{"formula": "HCO(ads) on O-precovered Ru(0001) with an O areal density of 5.9 × 10^14 cm⁻²", "case": "1.02 nm² cell", "xc": "r2SCAN+rVV10//rev-vdW-DF2", "remark": "the same calculation in rev-vdW-DF2 missed its lab check on clean surfaces; an adsorbed state may be short-lived", "change in adsorption energy from the clean surface (positive if weaker) [eV]": 0.06}
{"formula": "Mo(CH2CHCH2)Cp(CO)2 adsorbed on Mo(110) precovered with 9.1 CO per nm²", "case": "1.75 nm² cell", "xc": "RPBE//rev-vdW-DF2", "remark": "the same calculation in rev-vdW-DF2 missed its lab check on clean surfaces; it may split as it lands", "change in adsorption energy from the clean surface (positive if weaker) [eV]": 3.60}
{"formula": "HCOO on acac-precovered Rh(211) (1.7 acac/nm²)", "case": "1.78 nm² cell, acac: acetylacetonate", "xc": "r2SCAN+rVV10//rev-vdW-DF2", "remark": "the same calculation in rev-vdW-DF2 missed its lab check on clean surfaces; the slab's lower magnetic state isn't used; the clean surface's cell may differ in width", "change in adsorption energy from the clean surface (positive if weaker) [eV]": 0.01}